At the r2SCAN+rVV10 level, strontium replacing hafnium paired with a vacancy of oxygen at the 180-degree domain wall on (010) in polar orthorhombic (Pca21) HfO2 (with the tetragonal pattern kept and the polar layers in register, charge 0, defect at (0, 0, 0) and (0.25, -0.25, -0.25) of the non-polar parent's cell, 3-fold O site, one defect per 53 Å² of wall) (remark: the defect changes its form as the wall passes) shows a shortest Sr bond length in the preferred domain of 2.30 angstrom and a Bader charge of Sr in its preferred domain of 1.58 e.
According to r2SCAN+rVV10, Sr in place of Pb at the head-to-tail 90° domain wall on (101) in tetragonal PbTiO3 (charge 0, defect at (0, 0, 0) of the non-polar parent's cell, one defect per 89 Å² of wall) has a min. Sr bond length (most stable DW site) of 2.61 angstrom, a net Bader charge of Sr at its preferred position at the wall of 1.64 e, a shortest Sr bond length in the preferred domain of 2.60 angstrom and a Bader charge of Sr in its preferred domain of 1.64 e.